Simulation summary

[transition-state theory on optB88-vdW//r²SCAN+rVV10 (no better than guessing on published processes)] pristine Mo(110) compared to a-Ta₂O₅ with a surface OH density of 4.7 per nm², initial uptake of MoCl5 after the inhibitor 3-hexyne (100 Pa; a layer with a one-molecule gap in each cell wherever it stays), at 10 Pa precursor (remark: r2SCAN+rVV10 missed its lab check on sticking probabilities; first steps on ideal surfaces, not a film's selectivity; one patch of a glass that a learned potential made; the slab has a lower form; this approach missed its lab check on selectivity; uptake on Mo(110) may be too high; uptake on Ta2O5 may be too high): log10(R_Mo(110)/R_Ta₂O₅) for uptake at 250 °C = 0.0, log10(R_Mo(110)/R_Ta₂O₅) for uptake at 400 °C = 0.0, log10(R_Mo(110)/R_Ta₂O₅) for uptake at 550 °C = 0.0